Computed values

[HSE06] near-interfacial V_O in an amorphous HfO2/In2O3 bilayer, both layers amorphous, 0.3 Å into the amorphous In2O3 from interface 2, total charge 0, reaction: the O vacancy + H2 → 2 H on its cations (remark: one path at one site in one model; not checked against measurements): barrier height for the reverse reaction = 0.89 eV
[r²SCAN] silicon dangling bond back-bonded to three silicon atoms near the interface of SiO2 with Si(001) (model #3), 0.8 Å into the Si from interface 2, total charge 0, reaction: Si• + H2 → Si-H + H (remark: one path at one site in one model; the end was held apart, and is no minimum; a doubtful saddle; no saddle lies above both ends; the same calculation in HSE06 missed its lab check): barrier height for the reverse reaction = 0.00 eV
[r2SCAN+rVV10] α-cristobalite SiO2(101) with 4.9 Si-H per nm², etch step (*O)3SiH + HF(g) + NH3(g) → (*O)3SiF + H2(g) + NH3(g) (HF replacing H, with NH3 as the proton's relay), 1.63 nm² cell (remark: this method missed its lab check on barriers; a higher saddle may lie on the way; the saddle covers only a later part of the step; the saddle covers only part of the step): reverse activation energy relative to the adsorbed products = 1.40 eV
[HSE06-D3(BJ)//r2SCAN+rVV10] otherwise clean Si(001)-(2×1) with rebonded SB step edges, reaction CH3* + H* → CH4(g) (recombinative desorption) at two neighbouring rebonded atoms at a step's foot (Si-CH3 and Ge-H), 4.73 nm² cell (remark: r2SCAN+rVV10 missed its lab check on barriers; its electronic state is in doubt; other bonds change too; the steps were kept buckled, though a level form with spins is lower in some methods): reverse activation energy from the adsorbed products = 1.39 eV
[RPBE//r2SCAN+rVV10] otherwise H-saturated Si(001)(2×1) containing rebonded SB steps, reaction PH2* + H* → PH* + H2(g) (elimination from an adsorbed fragment; the group's H leaves with the other site's H) at two neighbouring rebonded atoms at a step's foot (Si-PH2 and Si-H), 4.73 nm² cell (remark: not checked against measurements; its electronic state is in doubt; the path's product lies well above the lowest; the saddle may be that of another motion): reverse activation energy from the adsorbed products = 0.10 eV
[RPBE//r2SCAN+rVV10] unpassivated, adsorbate-free Si(001) surface, 2×1, reaction Si2H6(g) → Si2H5* + H* (dissociative adsorption; Si2H5 goes to the Si atom and H to the As atom) at the two atoms of one dimer (bare Si and bare As), 2.36 nm² cell (remark: r2SCAN+rVV10 missed its lab check on barriers; a lower path may exist; its electronic state is in doubt): activation energy for the back reaction = 1.52 eV
[RPBE] an O vacancy near the interface of amorphous Al2O3 on amorphous InGa3Zn2O8, 1.2 Å into the amorphous Al2O3 from interface 1, total charge 0, reaction: the O vacancy + H2 → 2 H on its cations (remark: one path at one site in one model; the products have a lower arrangement; not checked against measurements): barrier height for the reverse reaction = 0.67 eV, ΔE = E_final − E_initial = -0.08 eV
[HISS] oxygen vacancy close to the interface between amorphous Al2O3 and (-201) β-Ga2O3, 6.0 Å into the β-Ga2O3 from interface 1, total charge 0, reaction: the O vacancy + H2 → 2 H on its cations (remark: one path at one site in one model; the H2 is bound to the site; not checked against measurements): barrier height for the reverse reaction = 2.13 eV